| formula | symmetry | system | theory | remark | result |
|---|---|---|---|---|---|
| F on O's site in amorphous In-Ga-Zn oxide (In:Ga:Zn = 1:3:2) | - | at an O site originally bonded to Ga at 1.84 Å, Zn at 1.89 Å, In at 2.16 Å, Fermi level at the conduction band minimum, against ½F2 and ½O2 | r2SCAN | a learned potential made the glass; not checked against measurements; one site in one model; may include the glass's own relaxation | formation energy (charge +1) -0.85 eV |
| amorphous indium gallium zinc oxide with an atomic ratio of In:Ga:Zn = 5:1:3 | - | O atom (bonded to 3 In and 1 Zn; 3.33 Å from the defect) at an O vacancy holding one H (charge +1; as H on metal; the missing O was bonded to 2 In and 2 Zn; nearest metals Zn at 1.7 Å, In at 2.5 Å, In at 2.7 Å, Zn at 2.8 Å and Ga at 3.1 Å) | LAK on r2SCAN geometries | such values missed their lab check; a learned potential made the glass; includes a lasting rearrangement of the glass | quadrupole coupling C_Q of ¹⁷O 1.79 MHz |
| isolated Co atom on 2×1-reconstructed Si(100) with each dimer atom capped by one H | - | including any reaction with the surface | rev-vdW-DF2 | the same calculation in r2SCAN+rVV10 missed its lab check; it reacts with the surface, and a lower structure may well be missing | binding energy against the free atom (positive if bound) 3.91 eV |
| substitutional Ti on the Al site at the Σ3 (111)[11̄0] symmetric tilt grain boundary of CsCl-type IrAl | - | substituting on the most open Al site, one solute atom per 0.62 nm² | r2SCAN | not checked against measurements | segregation energy from a substitutional site in bulk IrAl (negative if bound) -0.95 eV |
| gas-phase dissociative ionization e⁻ + Ti(vinyl)4 → Ti(vinyl)3⁺ + C2H3 + 2 e⁻ | - | - | PBE0-D3(BJ)//ωB97X-D3(BJ) | not checked against measurements | thermochemical threshold energy at 0 K 8.70 eV |
| amorphous SiO₂ with 4.1 OH/nm² | - | reaction O-H* + MoO2Cl2 → O-MoO2Cl* + HCl at a full inhibitor layer of trimethoxy(propyl)silane (bound by Si(nPr)(OMe)3 + H* → SiC5H13O2* + CH4O; 2.8 per nm²), 1.45 nm² cell | HSE06-D3(BJ)//r2SCAN+rVV10 | not checked against measurements; one patch of a glass that a learned potential made; the slab has a lower form | transition-state energy (relative to the separated reactants) 1.02 eV; activation barrier (from the adsorbed state) 1.49 eV; reaction energy (from the separated reactants to the adsorbed products) 0.96 eV; reaction energy (from the separated reactants to the separated products) 0.56 eV |
| CNH* → NH* + C* on C-precovered Rh(111) (4.0 C/nm²) | - | 1.01 nm² cell | harmonic transition-state theory on r2SCAN+rVV10//rev-vdW-DF2 | the same calculation in rev-vdW-DF2 missed its lab check on clean surfaces' barriers; the layer rearranges into a higher form than its reference, and a lower one may exist; the barrier may be too high, as the path starts above the reactants' lowest state; the slab's lower magnetic state isn't used | log10 of the backward rate constant in s⁻¹ (300 °C, per site at unit coverages) -1.2 |
| (1,3-cyclohexadiene)(methylcyclopentadienyl)iridium adsorbed on bare Cu(111) | - | coverage 0.67 per nm², intact | r2SCAN+rVV10 | this method missed its lab check | adsorption energy (negative if bound) -0.94 eV |
| a-Si₃N₄ with 4.3 NH₂/nm² and 4.3 NH/nm² | - | reaction NH2* + EtOH → OEt* + NH3 (EtOH = ethanol), 1.16 nm² cell | optB88-vdW//r2SCAN+rVV10 | r2SCAN+rVV10 missed its lab check on barriers; its edge-sharing tetrahedra may be unusually reactive; one patch of a glass that a learned potential made; the slab has a lower form | activation barrier (from the adsorbed state) 1.57 eV; transition-state energy (relative to the separated reactants) 0.67 eV |
| aluminum nitride | - | Bi on the Al site, neutral | HSE06 | - | on-site force constant of Bi (softest direction) 19.2 eV/Å²; on-site force constant of Bi (intermediate direction) 20.7 eV/Å²; on-site force constant of Bi (stiffest direction) 20.7 eV/Å² |
| ZnInGaO4 | R3m | Sc on Ga's site, ordered model, neutral, averaged over directions | HSE06 (partly with r2SCAN force constants) + T-matrix and Boltzmann transport | the same calculation in r2SCAN missed its lab check; the real, disordered material conducts heat much less well | threshold defect concentration (lowering the lattice thermal conductivity at 300 K by 10%) 5.8e+20 cm⁻³ |
| amorphous In-Zn oxide (In:Zn = 1:5) | - | In atom (bonded to 4 O and 1 H; to 5 O without the defect; 2.15 Å from the defect) at an O vacancy holding one H (charge +1; as H on metal; the missing O was bonded to 1 In and 3 Zn; nearest metals Zn at 1.9 Å, Zn at 2.0 Å, In at 2.4 Å, Zn at 2.8 Å and Zn at 3.1 Å) | LAK on r2SCAN geometries | such values missed their lab check, which had only other elements; a learned potential made the glass | quadrupole coupling C_Q of ¹¹⁵In 224 MHz |
| a regular Zn-O bond near the interface of amorphous SiO2 on amorphous InGaZnO4 | - | 0.6 Å into the amorphous SiO2 from interface 1, total charge 0, reaction: among the atoms of Zn-O + NH3, a step that breaks In-O, In-O, Zn-O, Zn-O, Zn-O, Si-N and N-H and forms In-O, Zn-N, Zn-O, Zn-N and O-H | RPBE | one path at one site in one model; a more direct path may be much lower; may include a change elsewhere in the stack; not checked against measurements | energy of the transition state relative to the neutral site alone and NH3 in the gas 4.45 eV |
| single Sb atom on freestanding 1H-WSe₂ monolayer with an Se divacancy formed by removing the top and bottom Se atoms of one column | - | where it lands | r2SCAN+rVV10 | this method missed its lab check | distance from the sheet's mid-plane 2.20 Å |
| 4H-SiC | P6₃mc, no. 186 | substitutional Ca on the Si site (Ca_Si), 4H polytype, quasi-cubic (k) Si site, charge +1, 3 unpaired electrons, no free-carrier scattering, averaged over directions | PBEsol (partly with r2SCAN force constants) + T-matrix and Boltzmann transport | the same calculation in r2SCAN missed its lab check on dopants that give free carriers; the defect's scattering is probably a little low; leaves out scattering by the defect's spin or reorientation; from a small supercell, whose images affect the defect strongly | threshold defect concentration (lowering the lattice thermal conductivity at 300 K by 10%) 1.1e+18 cm⁻³; threshold defect concentration (lowering the lattice thermal conductivity at 300 K by 50%) 3.7e+19 cm⁻³ |
| doubly H-occupied O vacancy in amorphous indium gallium zinc oxide (In:Ga:Zn = 3:2:1) | - | mean over sites | HSE06 (relaxed in HSE06) | a learned potential made the glass; not checked against measurements | reaction energy per H of filling the vacancy from H2 gas (negative if favourable) (charge 0 when empty and 0 when filled, Fermi level at the conduction band minimum) 0.15 eV; reaction energy per H of filling the vacancy from H2 gas (negative if favourable) (charge +2 when empty and 0 when filled, Fermi level at the conduction band minimum) 0.18 eV |